DFT results

Calculations on ordered Cd₀.₄Zn₀.₆S₀.₈Se₀.₂ (11-20) (R3m) (5.9 Å thick film) with PBEsol yield a mean distance to the nearest neighbour of 2.345 Å, a distance between the film's outermost nuclei of 4.488 Å and a shortest distance between two atoms of 2.245 Å.
Calculations on a two-dimensional structure of ordered Hf₀.₅Zr₀.₅PI₀.₂₅Cl₀.₇₅ with PBEsol yield a mean distance to the nearest neighbour of 2.572 Å, a height between the outermost atoms of 3.350 Å, a lattice constant a of 7.448 Å, a lattice constant b of 13.23 Å, a mean distance from Cl to its 3 nearest neighbours of 2.704 Å and a mean distance from I to its 3 nearest neighbours of 3.023 Å.
With PBEsol, we obtain for the (11-20) surface of Mg3SSeTe (P3m1) (10.6 Å film) a mean distance to the nearest neighbour of 2.508 Å, a distance between the film's outermost nuclei of 9.519 Å and a shortest distance between two atoms of 2.357 Å.
With PBEsol, we obtain for TiW₂ (11-20) (P-3m1) (4.4 Å thick film) a mean distance to the nearest neighbour of 2.545 Å, a distance between the film's outermost nuclei of 2.250 Å and a shortest distance between two atoms of 2.510 Å.
Calculations on InGaNAs (11-20) (P3m1) (7.5 Å thick film) with PBEsol yield a mean distance to the nearest neighbour of 2.073 Å, a distance between the film's outermost nuclei of 6.788 Å and a shortest distance between two atoms of 1.842 Å.
Calculations on a two-dimensional structure of Bi₂SSe₂ (R-3m) (2L) with PBE+D3(BJ) yield a mean distance to the nearest neighbour of 2.874 Å, a height between the outermost atoms of 16.25 Å and a mean spacing of the layers of 9.413 Å.
Calculations on the (11-20) surface of ScAlO3 (R-3) (5.0 Å film) with r²SCAN yield a mean distance to the nearest neighbour of 1.864 Å, a distance between the film's outermost nuclei of 4.232 Å and a shortest distance between two atoms of 1.777 Å.
Calculations on InBNP (11-20) (R3m) (6.8 Å thick film) with PBE yield a mean distance to the nearest neighbour of 1.761 Å, a distance between the film's outermost nuclei of 5.209 Å and a shortest distance between two atoms of 1.404 Å.
Calculations on a sheet of MoAsF (R3m) (1 layer) with PBE+D3(BJ) yield a mean distance to the nearest neighbour of 2.314 Å, a height between the outermost atoms of 3.186 Å and a lattice constant a of 3.023 Å.
With PBEsol, we obtain for AgAsO₂ (001) (C2) (12.6 Å thick film) a mean distance to the nearest neighbour of 1.899 Å, a distance between the film's outermost nuclei of 10.23 Å and a shortest distance between two atoms of 1.716 Å.
With PBEsol, we obtain for Fe₂AlB₂ MAB phase (100) (7.2 Å thick film) a mean distance to the nearest neighbour of 1.981 Å, a distance between the film's outermost nuclei of 5.858 Å and a shortest distance between two atoms of 1.757 Å.
Calculations on PtAu (11-20) (P-6m2) (9.7 Å thick film) with r²SCAN yield a mean distance to the nearest neighbour of 2.699 Å, a distance between the film's outermost nuclei of 8.649 Å and a shortest distance between two atoms of 2.620 Å.